Calculated properties

With the study of doping limits (r2SCAN+rVV10, against HSE06's band edges), we obtain for Ge4TeSe3 (space group Pmn21) an n-type doping limit below the CBM of 0.81 eV and a p-type Fermi level limit above E$_{v}$ of -0.48 eV.

With the study of doping limits (r2SCAN, against HSE06's band edges), we obtain for Li$_{2}$HgSiTe$_{4}$ (space group I$\bar{4}$2m) an n-type doping limit below the CBM of 0.396 eV and a p-type Fermi level limit above E$_{v}$ of 0.75 eV.